Formula	Space group	Case	Method	Remark	net spin moment [μB/atom]
Eu₂PI	No. 166	(112̄0) surface plane, thickness t = 4.3 Å	HSE06	-	3.50
Tl₂MnCl₆	No. 225	-	PBEsol	-	0.33
rhombohedral SmOF	-	(0001) surface plane, thickness t = 6.4 Å	r2SCAN+SOC	-	1.66
WCo	R-3m	-	MS0	-	0.80
Pt₂PdNi₄	No. 160	(112̄0) surface plane, thickness t = 6.6 Å	r2SCAN+rVV10	-	0.70
PVS4	C2/m	-	HSE06+D3(BJ)	-	0.33
Mn2AsSb	P-6m2	(11-20) surface, 5.6 Å film	PBEsol	-	1.55
Mo3FeS4	P-1	-	PBEsol	-	0.43
Ca₂MnO₄	-	(010)-oriented film, thickness ≈ 14 Å, indices referred to the ordered cell, Pb substituted for the outermost Ca	PBEsol	-	0.43
YMnSiN	No. 129	(100) surface plane, thickness t = 5.4 Å	r²SCAN	-	0.60
V₂CrCo	No. 123	(110) surface plane, thickness t = 6.1 Å	PBEsol	-	0.16
FePdNi₄	No. 12	(110) surface plane, thickness t = 6.4 Å	LDA	-	0.98
Fe	P6/mmm	(11-20) surface, 7.6 Å film	PBEsol	doubtful	0.35
Ni₃Fe	No. 166	(112̄0) surface plane, thickness t = 7.4 Å	PBEsol	-	1.15
Cs₂KMoBr₄Cl₂	No. 139	-	LDA	-	0.30
rhombohedral NdOF	-	-	LDA+U	-	1.00
ZrTi₃Fe₂As₃	No. 38	-	PBEsol+SOC	-	0.31
RbNdS2	R-3m	-	r²SCAN	-	0.75
L10 MnAl	-	-	optB86b-vdW	-	1.18
CoAgCu₅	No. 160	-	PBEsol	-	0.22
V₂FePt₃	No. 65	(010) surface plane, thickness t = 5.7 Å	PBEsol	not the ground state; doubtful	0.19
Fe3Al2B2	Cmmm	-	PBEsol	-	0.28
Ni₂AuCu	No. 119	(100) surface plane, thickness t = 5.5 Å	HSE06	doubtful	0.52
Fe₂P₂O₇	No. 12	(010) surface plane, thickness t = 8.0 Å	PBEsol	-	0.73